Task: estimate the HSE06 result for C on Ga's site with added H near the interface of Si3N4 on the polar faces of GaN (0.5 Å into the GaN from interface 1, the Ga face, (0001), of GaN against Si3N4) (remark: one site in one model; a metastable level; includes a wider rearrangement of the stack; this method missed its lab check).
Answer: thermodynamic charge transition level ε(+2/+1) referenced to the GaN valence band maximum 2.38 eV and thermodynamic charge transition level ε(+1/0) referenced to the GaN valence band maximum 2.18 eV

Q: What does r2SCAN give for oxygen vacancy near the interface of (1-100)-oriented GaN with SiO2 (1.5 Å into the amorphous SiO2 from interface 1, at a site bonded to 2 Si) (remark: one site in one model; the defect moves or rebonds away from this site; the same calculation in HSE06 missed its lab check)?
A: The thermodynamic charge transition level ε(+2/0) referenced to the GaN valence band maximum is 2.04 eV.